Crystal, Space group, Case, Method, Remark, E_vac − EF [eV]
IrCuZnGa, -, "(100) slab, about 10 Å thick, with Au for the outermost Cu", GGA-PBEsol, -, 4.75
GaAlGe, -, "(110) slab, about 11 Å thick (on the ordered crystal's own axes), with In for the outermost Al", WC, -, 4.07
Au3InSb2, I4/mmm, "(100) surface, 7.9 Å film", r2SCAN+SOC, -, 4.66
(010) Pd2P surface, "Cmc21, No. 36", 8.3 Å film, r2SCAN meta-GGA, -, 5.10
Ge9C, -, "(010) slab, about 8 Å thick, with Si for the outermost Ge", GGA-PBEsol, -, 4.67
Ti5Co, P63/mmc, "(10-10) surface, 14.1 Å film", BEEF-vdW, -, 3.93
(100) BaLaBi surface, "I4/mmm, No. 139", 9.9 Å film, HSE06 hybrid DFT, -, 2.37
Ta2S, -, "Cl on the S site in a sheet, 1 in 8", GGA-PBEsol, doubtful, 4.49
Pt3AuSb8, R-3, "(0001) surface, 11.3 Å film", GGA-PBEsol, -, 4.37
PdAuAl4, -, "(101) slab, about 14 Å thick ({111} on the underlying cubic axes), with Ga for the outermost Al", r2SCAN meta-GGA, -, 4.52
(010) RhPtGe2 surface, "Pmn21, No. 31", 11.1 Å film, HSE03, -, 4.73
NbAu2, P6/mmm, "(11-20) surface, 11.6 Å film", GGA-PBEsol, -, 5.19